Calculated properties

Within a mean-field microkinetic model on r2SCAN+rVV10//rev-vdW-DF2 (worse than guessing on published processes), thermal atomic layer deposition of iridium from Ir(cod)Cp and N2H4 on the Ir(100) surface (doses: 10 Pa for 2 s then 100 Pa for 10 s, with 5 s purges, cod: 1,5-cyclooctadiene) (remark: this model missed its lab check; the model has no sink for the precursor's carbon, so any that stays limits growth; no growth of Ir, with solid C favoured; that may be false, as this functional puts deposition too far uphill) is found to have a net growth per cycle of iridium at a deposition temperature of 100 °C of 0.00 atoms/nm², a net growth per cycle of iridium at a deposition temperature of 200 °C of 0.00 atoms/nm² and a net growth per cycle of iridium at a deposition temperature of 300 °C of 0.0068 atoms/nm².